DFT results

Cs2AgAuCl6 in I4/mmm, +2.4% uniaxial strain along [001], other dimensions held by rSCAN → reciprocal of the direction-averaged inverse hole effective mass 0.380 mₑ
PdS2Br6 in #2 by optB88-vdW (remark: doubtful) → reciprocal of the direction-averaged inverse hole effective mass 1.347 mₑ
ordered Cs0.5Na0.5Br in #129, lattice parameters set to CsAgBr2 values by HSE12s (remark: doubtful) → reciprocal of the direction-averaged inverse hole effective mass 1.180 mₑ
KInP2S7 in #5, pressure: 2 GPa by GGA-PBEsol (remark: doubtful) → reciprocal of the direction-averaged inverse hole effective mass 1.089 mₑ